First-principles data

## otherwise H-passivated Si(111) surface, reaction Ge2H6(g) → GeH3* + GeH3* (dissociative adsorption) at two neighbouring top atoms (bare Si and bare Si), surface cell area 1.15 nm²
rev-vdW-DF2//r²SCAN+rVV10 results
remark: not checked against measurements
E_ads before reaction (negative = bound): -0.61 eV
reaction energy relative to the separated reactants: -2.81 eV

## α-cristobalite SiO2(101) with 4.9 single Si-OH groups per nm², reaction O-H* + SiMe3(OMe) → O-SiMe2(OMe)* + CH4 (first ligand exchange), surface cell area 1.63 nm²
ωB97M-V//r²SCAN+rVV10 with a CCSD(T) cluster correction results
remark: not checked against measurements
E_ads before reaction (negative = bound): -0.81 eV
overall reaction energy, from separated reactants to separated products: -1.91 eV
reaction energy to the adsorbed product state, referenced to the separated reactants, before desorption: -2.11 eV
E_des of the gaseous product: 0.19 eV

## fluorinated alpha-Al2O3(0001), 15.3 F/nm², ligand transfer F* + AlCl(CH3)2 → Cl* + AlF(CH3)2, which hands Cl to a top Al atom (originally bonded to 3 O and 3 F; already with 2 Cl in place of as many F), surface unit cell of 1.37 nm²
RPBE//r²SCAN+rVV10 results
remark: not checked against measurements
E_ads before reaction (negative = bound): 0.25 eV

## Si0.5Ge0.5(100)(2×1) with one H per dimer atom, etch step (*Ge)2(*SiH)GeH + HF(g) → (*Ge)2(*SiH)GeF + H2(g) (HF replacing H), surface unit cell of 1.22 nm²
rev-vdW-DF2//r²SCAN+rVV10 results
remark: not checked against measurements; one random arrangement of the alloy
E_ads before reaction (negative = bound): -0.19 eV
net reaction energy including product desorption, relative to the separated reactants: -0.40 eV
reaction energy to the adsorbed products, referenced to the separated reactants, excluding desorption: -0.45 eV
desorption energy (E_des) of the gas-phase product: 0.05 eV